Calculated properties

Cs1 Hg1 Pr1 Se3 (Cmcm) by r2SCAN+rVV10 → shortest Hg–Se bond length 2.61 angstrom, shortest Pr–Se bond length 3.00 angstrom, shortest Cs–Se bond length 3.59 angstrom
GdScO3 (Pnma) by DFT-r2SCAN → splitting between the top valence band and the next same-spin band 0.00 eV
InAl2B28 (P1) by DFT-r2SCAN → nearest-neighbour spacing d(B–B) 1.73 angstrom, shortest Al–B bond length 2.06 angstrom, shortest In–B bond length 2.37 angstrom
K2 Mg1 S6 Zr2 (C2/m) by r2SCAN+rVV10 → splitting of the top two valence bands 0.00 eV
Cs3 Te6 Th2 Tl1 (C2/m) by r2SCAN+rVV10 shifted to the HSE06 gap → theoretical excess of the optical onset over the energy gap 0.81 eV, threshold energy for direct absorption of 10 per micrometer 2.31 eV, α at 589 nm (direct transitions only) 0.64 per μm, ideal PCE at 0.5 μm absorber thickness (direct transitions only) 14.4 %
Cs2 O19 Si8 Zn2 (C2) by DFT-r2SCAN → shortest Si–O bond length 1.59 angstrom, shortest Zn–O bond length 1.91 angstrom, shortest Cs–O bond length 3.02 angstrom
S1 Ti3 (Cmcm) by DFT-r2SCAN (remark: metallic, and in good metals electrons carry most of the heat) → Pugh's ductility index (B/G) 1.86, longitudinal speed of sound 7.24 km/s, shear sound velocity 4.05 km/s, mean acoustic wave velocity 4.51 km/s, T_D 544 K, minimal lattice thermal conductivity (k_min) 1.4 W/mK
C₂H₇I₃N₂O₂ (P2₁/c) by r2SCAN+rVV10 → energy above the convex hull 97 meV atom⁻¹, atomisation energy per atom 3.71 eV per atom, crystallographic density D_x 3.15 g/cc, E_form (SOC) -0.493 eV per atom